Computed values

When Al3BS2 (space group P63/mmc, No. 194) is calculated with r2SCAN with the gap of HSE06, with independent particles, the imaginary refractive index k of the film at 532 nm is 0.01 and the n_film(532 nm) is 2.61. We ran r2SCAN on LiPd2Al4 (space group R3m) and found that its total magnetic moment per atom is 0.00 μB/atom. When Cs2GaNaOS2 (space group P21/c, No. 14) is calculated with r2SCAN, the density is 3.68 g/cm^3, the E_compound − E_competing phases is 50 meV per atom and the cohesive energy is 3.49 eV atom⁻¹. We ran PBEsol on AlB8LiY2(111) surface (space group Amm2, No. 38) and found that its surface formation energy is 2.17 J/m². We ran r2SCAN on MgO12Ti4Zn3 (space group R3, No. 146) and found that its bulk modulus is 190 GPa. When yttrium zirconate pyrochlore is calculated with r2SCAN, the electron effective mass in the lightest direction is 0.82 m0, the maximum directional electron effective mass is 0.82 m0, the interband spacing to the next-higher band at the electron band edge is 1.85 eV, the minimum CB to CB+1 separation ΔE_min around the CBM is 1.73 eV, the absolute CBM offset between spin channels is 0.00 eV and the smallest principal effective mass of holes is 1.53 m0. We ran r2SCAN on HoIn (space group Pm-3m) and found that its mean imaginary relative permittivity ε″ due to interband transitions in the 800–2500 nm range is 29.1, its average C_abs/V of a small sphere in water (λ = 700–1350 nm) is 3.5 μm² per μm³ and its average C_abs/V of a small sphere in water (λ = 400–700 nm) is 13.2 μm² per μm³. When BaFTe (space group P21/c, No. 14) is calculated with r2SCAN, the calculated band gap Eg is 0.72 eV. We ran r2SCAN on B6TaZr2 (space group P6/mmm, No. 191) and found that its volume per atom is 9.8 A^3/atom. We ran HSE06 with spin-orbit coupling on PbAl6P6Te2S24 (space group P1) and found that its Eg (HSE06+SOC) is 1.03 eV, its HSE06 spin splitting at the valence band maximum is 19 meV, its HSE06 k-linear spin-splitting coefficient at the VBM is 0.44 eV Å, its Rashba contribution to the spin texture at the valence band edge (HSE06) is 6 %, its fraction of the valence-band-edge spin texture along a single axis (HSE06) is 89 % and its overall uniaxial spin fraction at the valence band maximum in HSE06 is 89 %. We ran r2SCAN on Cd2MgO8V2 (space group P21/c, No. 14) and found that its heat of formation is -2.26 eV atom⁻¹. We ran r2SCAN+D4 on Ge2P4Ta(0001) surface (space group R3m, No. 160) and found that its electron work function is 5.48 eV.